First-principles data

We ran r²SCAN+SOC on the (110) surface of PtCuAl (F-43m) (8.2 Å film) and found that its electronic DOS in a window of about ±0.2 eV centered on the Fermi energy is 0.388 states/eV per atom.

We ran DFT (PBEsol) on bismuth replacing tin (Bi_Sn) in hexagonal MgLaSn (P6_3/mmc, No. 194) (substituted fraction x = 1/12) and found that its electronic DOS in a window of about ±0.4 eV centered on the Fermi energy is 0.388 states/eV per atom.

When a neutral titanium-on-platinum antisite (Ti_Pt) (site 1 of 2) in trigonal TiPt3Te8 (P-3m1, No. 164) (36-site supercell) is calculated with optB88-vdW, the electronic DOS in a window of about ±0.4 eV centered on the Fermi energy is 0.580 states/eV per atom.

We ran DFT-LDA on silicon replacing aluminum (Si_Al) in tetragonal YGaAl2 (P4/mmm, No. 123) (substituted fraction x = 1/16) (remark: doubtful: it includes the strain energy of another functional's geometry) and found that its energy of substitution is 0.24 eV.

We ran SevenNet-0 (machine-learned potential) on orthorhombic VCo2NiSi5 (Imm2, No. 44) and found that its bulk modulus B is 173 GPa.

We ran r2SCAN meta-GGA on rhombohedral Ta2Mo3Fe (R-3m, No. 166) (remark: doubtful) and found that its mean atomic volume is 16.2 Å³ per atom.

When the (110) surface of triclinic RbSnCl2I (P-1, No. 2) (slab thickness = 18.4 Å) is calculated with sX-LDA, the E_vac − E_CBM is 3.47 eV.

We ran r2SCAN meta-GGA on Mo substituting for Al in NiAl2O4 (I41/amd) (1 in 8) (remark: doubtful) and found that its electronic DOS in a window of about ±0.4 eV centered on the Fermi energy is 0.023 states/eV per atom, its spin polarization around the Fermi energy is -100 %, its total spin magnetic moment of the cell is 5 μB and its maximum site-projected spin moment is 1.714 μB.

We ran r2SCAN meta-GGA on the (110) surface of Tl2ReCl2Br4 (C2/m) (11.5 Å film) (remark: not the ground state) and found that its E_vac − E_CBM is 4.66 eV.

We ran DFT (PBEsol) on neutral hydrogen in an interstitial position (H_i) in triclinic CaCuW2O8 (P-1, No. 2) (36-site supercell) and found that its total spin magnetic moment of the cell is 2 μB and its maximum site-projected spin moment is 0.508 μB.

When sulfur replacing fluorine (S_F) (next to 1 V) in tetragonal Cs2VF4 (I4/mmm, No. 139) (substituted fraction x = 1/20) is calculated with r2SCAN meta-GGA (remark: not the ground state; doubtful: the run may have ended in a false, metastable or unconverged electronic or spin state), the average distance from the dopant site to its nearest neighbor is 2.343 angstrom.

When antimony replacing tellurium (Sb_Te) (next to 4 Cd) in monoclinic PbCd3Se2Te2 (Cm, No. 8) (substituted fraction x = 1/8) is calculated with DFT (PBEsol), the theoretical widest band gap in the vicinity of the Fermi level is 0.809 eV and the theoretical E_gap (HOMO-LUMO) is 0.000 eV.

When a neutral Hf vacancy (next to 3 C and 3 N) in Hf8C5N3 (R-3m) (32-atom cell, from the pure elements) is calculated with r2SCAN meta-GGA, the ΔE_f is 5.58 eV.

When a neutral tellurium-on-selenium antisite (Te_Se) (site 2 of 5) in monoclinic Cd3Zn3Se5Te (Cm, No. 8) (36 atoms per supercell, pure elements as reference) is calculated with HSE06 hybrid DFT (remark: doubtful: it includes the strain energy of another functional's geometry), the ΔE_f is 0.66 eV.

We ran DFT-LDA on tetragonal NbRh2Zn (I4/mmm, No. 139) and found that its electronic DOS in a window of about ±0.2 eV centered on the Fermi energy is 0.379 states/eV per atom and its Fermi-surface average of v_F is 5.551 10⁵ m/s.

When cobalt replacing copper (Co_Cu) in tetragonal Ba2CuO4 (I4/mmm, No. 139) (substituted fraction x = 1/5) is calculated with r2SCAN meta-GGA, the electronic DOS in a window of about ±0.4 eV centered on the Fermi energy is 0.438 states/eV per atom, the spin polarization around the Fermi energy is -27.90 %, the total spin magnetic moment of the cell is 3.354 μB and the maximum site-projected spin moment is 2.090 μB.

When monoclinic Ti3Co2Ni2Zn (Cm, No. 8) is calculated with HSE06 hybrid DFT, the theoretical E_gap is 0.00 eV.

When silicon replacing aluminum (Si_Al) (next to 4 As) in triclinic In2AlPAs2 (P1, No. 1) (substituted fraction x = 1/4) is calculated with M11 (remark: doubtful), the theoretical widest band gap in the vicinity of the Fermi level is 2.102 eV, the total spin magnetic moment of the cell is 0.000 μB and the maximum site-projected spin moment is 0.000 μB.

When phosphorus replacing oxygen (P_O) in rhombohedral CoB2SnO6 (R-3, No. 148) (substituted fraction x = 1/18) is calculated with HSE06 hybrid DFT, the theoretical widest band gap in the vicinity of the Fermi level is 2.214 eV, the theoretical E_gap (HOMO-LUMO) is 2.214 eV, the total spin magnetic moment of the cell is 8 μB and the maximum site-projected spin moment is 2.764 μB.

When tetragonal CaScTiPt2 (I-4m2, No. 119) is calculated with DFT (PBEsol), the minimum optical phonon frequency ω_min at the Γ point (imaginary modes negative) is 96.96 cm⁻¹.

When cubic CsLiSeO4 (F-43m, No. 216) is calculated with DFT (PBEsol), the average electron effective mass is 0.68 m_e.

When the (110) surface of cubic TiIrCuAl (F-43m, No. 216) (slab thickness = 4.3 Å) is calculated with DFT (PBEsol), the electron work function is 4.36 eV.

When neutral interstitial titanium (Ti_i) in monoclinic Hf2TiGeO8 (P2, No. 3) (36 atoms per supercell, pure elements as reference) is calculated with SCAN+rVV10 (remark: doubtful: it includes the strain energy of another functional's geometry), the ΔE_f is 0.55 eV.

We ran r²SCAN-L on tetragonal Cs2KInBr4 (I4/mmm, No. 139) and found that its average electron effective mass is 0.61 m_e.

We ran HSE06 hybrid DFT on neutral argon in an interstitial position (Ar_i) in monoclinic BaN3Cl (P2_1/m, No. 11) (30-site supercell) and found that its theoretical widest band gap in the vicinity of the Fermi level is 5.439 eV and its theoretical E_gap (HOMO-LUMO) is 5.439 eV.

We ran r²SCAN-L on hcp Co (P63/mmc) and found that its net magnetization is 1.58 μB/atom. In experiments on it, the saturation moment per atom is 1.7 μB (0 K).

When Ba2Pd3AgSb4 (P-4m2) is calculated with HISS, the electronic DOS in a window of about ±0.4 eV centered on the Fermi energy is 0.374 states/eV per atom.

We ran r2SCAN meta-GGA on Ga substituting for Ge (4-fold site) in La2Ni4AgGe3 (C222) (1 in 9) and found that its electronic DOS in a window of about ±0.4 eV centered on the Fermi energy is 0.706 states/eV per atom.

We ran PET-OMAD-S (machine-learned potential) on a neutral aluminum vacancy (V_Al) (next to 2 Al, 8 Cu and 1 Ni) in monoclinic NiCu5Al4 (Cm, No. 8) (30 atoms per supercell, pure elements as reference) and found that its ΔE_f is 2.21 eV.

We ran r2SCAN meta-GGA on tetragonal MnCo3Ga4 (P4/mmm, No. 123) (remark: doubtful) and found that its minimum optical phonon frequency ω_min at the Γ point (imaginary modes negative) is 85.32 cm⁻¹.

We ran r2SCAN meta-GGA on tetragonal SrRhGeSi2 (I4mm, No. 107) and found that its lattice parameter a is 4.282 angstrom and its c lattice constant is 10.22 angstrom.

We ran r2SCAN meta-GGA on the (001) surface of tetragonal VW2 (I4/mmm, No. 139) (slab thickness = 18.5 Å) and found that its mean nearest-neighbour (NN) spacing is 2.642 angstrom, its film thickness measured between the outermost atomic centers is 16.65 angstrom and its shortest interatomic distance d_min is 2.571 angstrom.